Calculated properties

When PtNi (space group R-3m, No. 166) ((11-20)-plane biaxial strain: +0.5%) is calculated with PBEsol+DMFT, the largest screened d-shell local moment in the paramagnetic phase is 0.537 Bohr magnetons, the highest instantaneous on-site magnetic moment of the d electrons is 1.057 Bohr magnetons and the m*/m_band is 2.410.
We ran PET-OMAD-S (machine-learned potential) on Ag5Sn (space group R32, No. 155) ((10-10)-plane biaxial strain: +2.4%) and found that its lowest q = 0 optical phonon frequency ν_opt (minus sign if imaginary) is 64.58 cm⁻¹.
When SrScInO4 (space group Cmc21, No. 36) is calculated with SevenNet-l3i5 (machine-learned potential), the E_f is -2.62 eV atom⁻¹.
We ran WC on CdLa3O (space group Pm-3m, No. 221) and found that its average volume per atom is 25.3 Å³/atom.
When LaCuGa2Al (space group Imm2, No. 44) (constrained to the LaPtGa2Al lattice) is calculated with DFT-r2SCAN, the ⟨dNN⟩ is 2.626 angstrom and the average nearest-neighbor distance at the 5-coordinate Cu site is 2.484 angstrom.
When InSb2Te (space group P-1, No. 2) is calculated with PET-OMat-S (machine-learned potential), the E_f is -0.11 eV atom⁻¹.
When ScGe (scandium monogermanide) (space group Cmcm, No. 63) is calculated with LAK, the theoretical E_gap is 0.00 eV.
When TiRhPtAl (space group I-4m2, No. 119) is calculated with PET-OMat-S (machine-learned potential), the average volume per atom is 14.8 Å³/atom.
We ran PET-OMat-S (machine-learned potential) on Cu3Co4Ge2 (space group P-3m1, No. 164) and found that its incompressibility is 168 GPa.
We ran r2SCAN+SOC on HfTiNb8 (space group Cmmm, No. 65) and found that its mean density of states in a window of roughly ±0.4 eV centred on EF is 1.424 states/eV per atom.
We ran LDA (VWN) on CoAuIn3 (space group P3m1, No. 156) (at 9 GPa) and found that its mean density of states in a window of roughly ±0.2 eV centred on EF is 0.322 states/eV per atom.
When Ba5Bi2OSe (space group P4/mmm, No. 123) (constrained to the Ba5Bi2OTe lattice) is calculated with SCAN0, the theoretical minimum direct band gap is 1.843 eV.
When NbV2N (space group C2/m, No. 12) is calculated with DFT-r2SCAN, the electron-phonon coupling constant λ is 0.361 and the mean free path le of conduction electrons at room temperature is 5.861 nm.
We ran HISS on MnCo3Ga4 (space group P4/mmm, No. 123) (+2% [001] uniaxial strain) and found that its average volume per atom is 13.3 Å³/atom.
We ran DFT-PBEsol on Cs2MgPbS4 (space group I-42m, No. 121) and found that its theoretical E_gap is 1.46 eV.
We ran HISS+SOC on Li2SnI4 (space group C2/m, No. 12) and found that its theoretical E_gap is 2.84 eV.